{"compound": "amorphous InGaZnO4 generated with a cooling rate of 3 K/ps", "system": "O atom (bonded to 1 In, 2 Ga and 1 Zn; 3.75 Å from the defect) at interstitial H (charge -1; as a hydroxyl; nearest metals In at 2.3 Å, Ga at 2.5 Å, In at 2.5 Å, Ga at 2.8 Å and Zn at 3.0 Å)", "method": "r²SCAN", "remark": "not checked against measurements; a learned potential made the glass; metals trap two of the electrons, and in HSE06 such forms are almost never as stable as charge +1; without the cell's charged background, about 0.2 eV higher per unit of positive charge; with the core hole its sign may differ", "O 1s XPS binding energy shift (initial-state approximation) referenced to the mean of all O sites in the defect-free film [eV]": 0.56, "O 1s BE shift (initial state only, same atom, defective minus pristine) [eV]": 0.12}